wurtzite MgTe [P63mc] (+3% shear strain between [11-20] and [1-100]) was studied in GGA-PBEsol, where its total energy per atom referenced to zero strain equals 1.017 meV per atom and its σ_shear equals 0.326 GPa.
Pb5Se4Te [R-3m] (-1% equibiaxial strain in (0001)) was studied in GFN1-xTB (tight binding), where its total energy per atom referenced to zero strain equals 1.397 meV per atom and its avg. in-plane stress (+ = tension) equals -0.851 GPa.